Crystal	Space group	Case	Functional	Result	experimental value
LaFeH5	Immm	-	PBE	density 5.30 g/cm³; energy above competing phases 2 meV/atom; cohesive energy 3.25 eV/atom; states at Fermi level 0.29 per eV per atom	-
BaLiSe₃Y	Cmcm, orthorhombic	-	r2SCAN+rVV10	density 4.97 g/cm³; cohesive energy 4.85 eV/atom	-
Cd₄HfO₈Pb	P2/m, monoclinic	-	PET-OMAD, Reuss's bound at 300 K (on a structure that the potential relaxed and DFT didn't)	Reuss bulk modulus at 300 K by a learned potential 124 GPa	-
AsLiYb	P6̄2m, hexagonal	-	r2SCAN	energy of formation -1.21 eV/atom	-
OsSi4As3P	P1	-	r2SCAN	volume 18.3 Å³/atom	-
Tl2Hg3Se4	C2/c	-	HSE06+D3	net moment 0.00 μB/atom	-
B₃H₃Ti₂V	P3̄m1, trigonal	-	PBE	bulk modulus 204 GPa	-
MgTe2O5	Pnma	-	HSEsol	net moment 0.00 μB/atom	-
monoclinic titanium(II) oxide	C2/m, monoclinic	-	PBE	bulk modulus 195 GPa	-
Be₂LaSi₂	I4/mmm, tetragonal	-	r2SCAN	density 4.40 g/cm³; cohesive energy 4.54 eV/atom; states at Fermi level 0.40 per eV per atom	-
AgKMn₃Se₄	Cmm2, orthorhombic	-	r2SCAN+rVV10	energy of formation -0.88 eV/atom	-
BiCaK	P4/nmm, tetragonal	-	PBE	volume 41.6 Å³/atom	-
LiCaCo(OH)6	P-31c	-	r2SCAN+rVV10	density 2.90 g/cm³; energy above competing phases 28 meV/atom; cohesive energy 4.22 eV/atom	-
EuPSO7	P1	-	r2SCAN	energy of formation -2.25 eV/atom	-
LaMg₄NaP₄	P2/c, monoclinic	-	HSE06	computed least direct gap 1.96 eV	-
CdCoO₆Tc₂	R3, rhombohedral	transition: Curie	r2SCAN+U fit to orders, Monte Carlo	Curie temperature by the fit to orders 506 K	-
Br₃HI₂W₂	Ama2, orthorhombic	-	r2SCAN+U+rVV10	computed band gap 3.02 eV	-
Br₃FeH₄N	P1, triclinic	-	r2SCAN+rVV10	density 3.61 g/cm³; energy above competing phases 2 meV/atom; cohesive energy 3.24 eV/atom	-
Hf₂KLuO₆	P3̄m1, trigonal	-	PBE	density 8.38 g/cm³; energy above competing phases 120 meV/atom; cohesive energy 6.75 eV/atom	-
Ca4Fe2Al2O11	I4/m	-	r2SCAN	density 4.05 g/cm³; energy above competing phases 48 meV/atom; cohesive energy 5.67 eV/atom	-
potassium iron disulfide	R3̄c, rhombohedral	-	r2SCAN	net moment 0.00 μB/atom	-
Dy2CuO4	Cmce	-	r2SCAN	energy of formation -3.00 eV/atom	-
elpasolite (dipotassium sodium aluminum hexafluoride)	-	-	PBE	bulk modulus 44 GPa	-
sodium manganese(III) oxide	C2/m, monoclinic	-	r2SCAN+U+rVV10	energy of formation -2.01 eV/atom	-
HKMnO	Cc, monoclinic	-	a study of an altermagnet's splitting in HSE06 (with r2SCAN+rVV10's k-mesh correction)	mean altermagnetic splitting in HSE06 0.095 eV	-
F₃LiNi	Pnma, orthorhombic	-	HSE06	computed least direct gap 6.24 eV	-
BaRh₂SbSn	I4mm, tetragonal	-	r2SCAN	density 7.90 g/cm³; cohesive energy 4.46 eV/atom; states at Fermi level 0.59 per eV per atom	-
CaSc3NiSi5	Pmmn	-	r2SCAN	net moment 0.00 μB/atom	-
GaLaPd₂	Cmcm, orthorhombic	-	PBE	volume 20.2 Å³/atom	-
Li3Mn2ReO6	C2/m	-	r2SCAN+U	net moment 0.00 μB/atom	-
CrF₃Tl	I4/mcm, tetragonal	-	r2SCAN	density 6.79 g/cm³; energy above competing phases 59 meV/atom; cohesive energy 4.07 eV/atom	-
KH	Fm-3m	-	PBE	energy of formation -0.20 eV/atom	formation enthalpy -58 kJ/mol (298 K, calorimetry)